crystal, symmetry, system, method, remark, result
bare Ag(111) substrate, -, "ordered monolayer of the thiol C6HF5S (R-SH → RS* + ½ H2, R = pentafluorophenyl), 3.97 molecules per nm², 2 per cell", optB88-vdW on rev-vdW-DF2 geometries, this kind of calculation missed its lab check; without the metal adatoms that real thiolates bind; such changes were mostly too negative; noisy by about 0.05 eV, ΔWF upon coating 1.09 eV
Si-Si oxidation step for Si in HF/H2O2/H2O solution (cluster model: SiHF2-SiH3), -, "3 further explicit waters, etchant at 1 mol/L, its parts already together, multistep oxidation", LC-ωPBE-D3(BJ)/SMD//B3LYP-D4, this method missed its lab check; the change with temperature is unreliable, "log10 k (Eyring, per bond, k in s⁻¹, 80 °C, 1 M preassociated etchant) 0.4"
amorphous indium gallium oxide with an atomic In:Ga ratio of 1:5, -, "Ga atom (bonded to 5 O at 1.86 to 2.03 Å), defect-free, quenched sample 8", HSE06 on r2SCAN geometries, "such values missed their lab check; a learned potential made the glass; the sign means little, as η is near 1", C_Q (e²qQ/h) of ⁷¹Ga 11.9 MHz
a shorted capacitor of polar (Pca21) ZrO2 (111) between Ru(0001) electrodes, -, "10 cation planes thick, hcp Ru strained to fit the film, abrupt single-domain model, polarization counted from cubic fluorite", r2SCAN+rVV10, not checked against measurements, "lower principal misfit strain in the electrode fitted to the film (+ tensile, − compressive) 0.4 %; maximum principal strain of the electrode matched to the film (tensile positive) 3.1 %"
initially clean a-HfO2 carrying 7.5 HCl per square nanometre, -, "recoil ejection of HfCl4 from the surface, kick along the outward normal to the group HfCl4 as a whole with ligands that it shared with its neighbours, which has 2 Hf-Cl and 2 Cl-Hf bonds to the surface and whose Hf lies 2.09 Å below the highest atom, 1.19 nm² cell at 0 K, one trajectory after a recoil of 4.046 eV", r2SCAN molecular dynamics, "may be off, as the trajectory didn't conserve energy well; a learned potential made the glass", force on HfCl4 at 34.3 fs (positive back toward the surface) 2.52 eV/Å; force on HfCl4 at 74.8 fs (positive back toward the surface) 1.73 eV/Å; force on HfCl4 at 125.8 fs (positive back toward the surface) 1.19 eV/Å; force on HfCl4 at 188.8 fs (positive back toward the surface) 0.77 eV/Å; force on HfCl4 at 272.8 fs (positive back toward the surface) 0.96 eV/Å; force on HfCl4 at 397.3 fs (positive back toward the surface) -0.16 eV/Å
"layered hexagonal ZnO alloyed with Be (25% of the cation sublattice), flat layers imposed", -, "clamped to the wurtzite phase's (0001) plane at +3% biaxial strain, one quasi-random Zn36Be12O48 cell", HSE06 on r2SCAN+rVV10 geometries, not checked against measurements, relative energy (wurtzite film = 0) 166.7 meV per formula unit
wurtzite AlN, P6_3mc, "(Ga_{Al}–V_{N}) defect complex, charge 0, spin 1/2, about C1 symmetry, nucleus: N with 3 Al at 1.86 to 1.87 Å and 1 Ga at 1.99 Å, 1.99 Å from the atom with the most spin", HSE06, -, Np↑ − Np↓ in the atom's PAW sphere 0.040 electrons
Ta4N5, I4/m, interstitial calcium diffusion, optB86b-vdW on r2SCAN geometries, not checked against measurements, "Em (3D) 5.40 eV; formation energy of the highest transition state for Ca migration, referenced to bulk Ca 5.30 eV"
"hydroxylated bixbyite In2O3(111), with 3.4 bridging OH per nm²", -, "O atom (in C2H6InO3; bonded to 2 O) of the adsorbed product of the step O-InMe2* + O3 → O-InMe(CH2-OOOH)* (earlier: InMe3 binds at O-H and loses Me as CH4), coverage 0.56 per nm²", r2SCAN ΔSCF on r2SCAN+rVV10 geometries, "its lab check passed, but had no case like this; the product may have lower forms; less sure, as electrons probably drifted into a level that the hole pulls down", "O 1s core ionization energy (relative to the vacuum level of the surface with no adsorbate, calibrated using one experimental peak) 539.09 eV; ΔBE(O 1s) vs. the substrate peak 5.22 eV; final-state relaxation term in BE(O 1s) − BE(substrate O 1s) 0.49 eV"
"SiH2I2 on Cp-covered NiSi(111) (mixed Ni/Si termination, initially 1.9 Cp ligands per nm²)", -, 1.54 nm² cell, rev-vdW-DF2, this method missed its lab check on clean surfaces; an adsorbed state may be short-lived, adsorption energy ΔE_ads (exothermic negative) -0.62 eV
SrTiO3 in the cubic Pm-3m structure with 12.5% of the Ti atoms replaced by Ta (2.1×10²¹ cm⁻³), -, "periodic array of neutral dopants, at the undoped r2SCAN lattice, no spin-orbit coupling", r²SCAN, not checked against measurements; forms that distort the whole host were lower, Fermi energy above the conduction band edge for jellium doping of the pure host to the same electron density 0.227 eV
amorphous gallium zinc oxide with an atomic Ga:Zn ratio of 5:1, -, "O atom (bonded to 2 Ga and 1 Zn at 1.82 to 1.97 Å) (the higher in coupling of 2 such), defect-free, quenched sample 4", HSE06 on r2SCAN geometries, such values missed their lab check; a learned potential made the glass, ¹⁷O C_Q 6.01 MHz
3C-GaP, -, "point defect Ag_{Ga}, net spin 1 μB at charge -1 and 0 μB at charge -2", r²SCAN, this method missed its lab check, double acceptor level (1−/2−) above Ev 0.69 eV; double acceptor level (1−/2−) below Ec 1.16 eV
initially clean Al(111) surface with H at a coverage of 14.5 × 10¹⁴ cm⁻², -, "recoil ejection of AlH from the surface, kick along the outward normal to the group AlH as a whole, which has 3 Al-H bonds to the surface and whose Al lies 1.58 Å below the highest atom, 0.83 nm² cell at 0 K, one trajectory after a recoil of 4.146 eV, the departing fragment being the kicked atoms with any ligands that hung on them, less any that have broken away", r2SCAN molecular dynamics, -, kinetic energy of the departing fragment along the surface normal at t = 9.99 fs 3.38 eV; kinetic energy of the departing fragment along the surface normal at t = 22.38 fs 2.12 eV; kinetic energy of the departing fragment along the surface normal at t = 36.94 fs 1.38 eV; kinetic energy of the departing fragment along the surface normal at t = 52.04 fs 1.51 eV; kinetic energy of the departing fragment along the surface normal at t = 69.55 fs 0.84 eV; kinetic energy of the departing fragment along the surface normal at t = 92.38 fs 0.59 eV
"Cu(100) slab, initially bare, with F surface coverage of 7.9 atoms per square nanometre", -, "reaction F(g) → F(surface), 1.01 nm² cell", rev-vdW-DF2//r2SCAN+rVV10, r2SCAN+rVV10 missed its lab check, "avg. reaction energy, zero to current coverage -4.08 eV"
Ga_Si near the a-SiO2/a-InGaZnO4 interface, -, "5.7 Å into the amorphous SiO2 from interface 2, at a site bonded to 4 O", TASK, one site in one model; involves a charge at which the stack's own anions bond to each other; the same calculation in HSE06 missed its lab check, +1/-1 CTL referenced to the VBM of amorphous InGaZnO4 0.10 eV
N on Si's site near the interface of pseudomorphic Si0.75Ge0.25 on Si(001), -, "0.3 Å into the Si0.75Ge0.25 from interface 1, at a site bonded to 1 Ge + 3 Si", HISS, one site in one model; the same calculation in HSE06 missed its lab check, +1/0 trap level above the Si0.75Ge0.25 valence band edge 0.12 eV; 0/-1 trap level above the Si0.75Ge0.25 valence band edge 0.84 eV
oxygen vacancy near the Al2SiO5/GaN(0001) interface, -, "1.1 Å into the amorphous Al2SiO5 from interface 2, the N face, (000-1), of GaN against Al2SiO5, at a site bonded to 2 Al + 1 Si", TASK, one site in one model; a metastable level in HSE06; a lower structure may be missing; the same calculation in HSE06 missed its lab check, +2/+1 trap level above the GaN valence band edge 2.81 eV
amorphous indium zinc oxide with an atomic In:Zn ratio of 1:3, -, "In atom (with a share of the trapped electrons; neighbours O at 2.13, 2.20, 2.22 and 2.29 Å; nearest metal In at 2.85 Å; 2.49 Å from the defect) at interstitial H (charge -1; as a hydroxyl; nearest metals Zn at 2.5 Å, In at 2.5 Å, Zn at 2.6 Å, In at 2.7 Å and Zn at 2.7 Å)", LAK on r2SCAN geometries, "such values missed their lab check, which had only other elements; a learned potential made the glass; it may ionize in a larger cell; metals trap two of the electrons, and in HSE06 such forms are almost never as stable as charge +1; the sign means little, as η is near 1", C_Q (e²qQ/h) of ¹¹⁵In -220 MHz; η (EFG) 0.85
gaseous Te(NH2)(NHtBu), -, name: amido(tert-butylamido)tellurium, CCSD(T)//ωB97X-D3(BJ), not checked against measurements, vertical IP 8.02 eV; EA_ad 0.28 eV; anion vertical detachment energy 1.41 eV
silanol-bearing (4.9 single SiOH per nm²) α-cristobalite SiO2(101) given 2.5 HCl per nm², -, "one impact of a neutral 25 eV Ar atom, incident along the normal, aimed at a point 0.1 Å from the highest Si atom, on a line that passes 1.16 Å from H 0.5 Å above the top and 0.81 Å from O 0.1 Å below the top, slab at 0 K", PBEsol on r2SCAN geometries, "not checked against measurements; a longer run might end differently; one trajectory, not a mean", "permanent energy change of the relaxed substrate and any sputtered or scattered species at rest, referenced to the unbombarded substrate and free projectile 0.72 eV"
"α-In2Se3-prototype In2S3 bilayer (top layer fourfold side up, bottom layer fourfold side down) sliding from AbBcA BaCcB to AbBcA CbAaC", -, "under a vertical pressure of 2 GPa, sites lettered from the bottom, anions in capitals", r2SCAN+rVV10, "not checked against measurements; a layer's own planes slip at some shifts, so it may keep its form only by symmetry", lattice const. (fixed to the 1L value) 3.868 Å; change in the electrostatic potential step (top vacuum minus bottom vacuum) -4.1 mV; switchable P_2D (half the absolute change in vertical dipole per area) 0.018 pC/m
gaseous CF2ClBr, -, name: bromochlorodifluoromethane, G0W0@ωB97X-D3(BJ)//ωB97X-D3(BJ), -, "ionization energy of occupied level 7, counted from the highest, degenerate levels grouped 16.9 eV; ionization energy of occupied level 8, counted from the highest, degenerate levels grouped 19.2 eV"
HCl adsorbed on Al/Ni-terminated NiAl(110) precovered with 12.8 H per nm², -, 0.94 nm² cell, rev-vdW-DF2, -, Bader net charge Q_ads -0.06 e; work-function difference between the surface with and without the adsorbate 0.37 eV; highest adsorbate normal-mode frequency (harmonic approximation) 2549 1/cm